First-principles data

Within HSEsol, cubic KSnCl$_3$ in Pm$\bar{3}$m is found to have a cell volume per atom of 33.1 Å3/atom.

triclinic La$_4$Mn$_3$O$_{12}$ in P$\bar{1}$ was studied in DFT-r2SCAN, where its theoretical energy band gap equals 0.67 eV.

Within DFT-r2SCAN, orthorhombic Th$_2$MnAl$_4$ in Cmcm is found to have a cell volume per atom of 22.3 Å3/atom.

orthorhombic LuBiCl$_6$ in Amm2 was studied in r2SCAN+rVV10, where its energy above the convex hull of competing phases equals 14 meV per atom.

K4Zn3Ga2Sb3 in P-6m2 was studied in r2SCAN+rVV10, where its formation energy equals -0.39 eV per atom.

Within r2SCAN+rVV10, Mg₂ScAlSe₅ in No. 164 is found to have a calculated density of 4.18 g/cm3, an energy above the convex hull of competing phases of 27 meV per atom and a cohesive energy per atom of 4.25 eV per atom.

tetragonal Pt$_2$MnGa in I4/mmm was studied in DFT-r2SCAN, where its highest magnetic moment on any atom equals 3.99 Bohr magnetons, its saturation magnetisation μ_0M_s equals 0.87 T, its abs(P(E$_F$)) equals 18 % and its energy change from FM to the most stable non-FM ordering equals 51 meV per magnetic atom.

Within DFT-HSE06, monoclinic Li$_5$PrO$_4$ in C2/m (remark: 4f levels left out) is found to have a theoretical E$_g$ (direct) of 5.48 eV.

Fr₃AlCl₆ in No. 11 was studied in a fit to the RPA's screening (on r2SCAN's bands), where its reciprocal screening length equals 1.24 Å⁻¹.

trigonal Ce$_2$N$_2$Se in P$\bar{3}$m1 was studied in DFT-r2SCAN, where its theoretical energy band gap equals 1.10 eV.

cubic Cs$_3$GaCl$_6$ in F$\bar{4}$3m was studied in DFT-r2SCAN, where its calculated density equals 3.24 g/cm3, its energy above the convex hull of competing phases equals 29 meV per atom and its cohesive energy per atom equals 3.21 eV per atom.

monoclinic MgSn$_2$F$_6$ in P2$_1$/c was studied in DFT-r2SCAN, where its calculated density equals 3.97 g/cm3, its energy above the convex hull of competing phases equals 21 meV per atom and its cohesive energy per atom equals 4.36 eV per atom.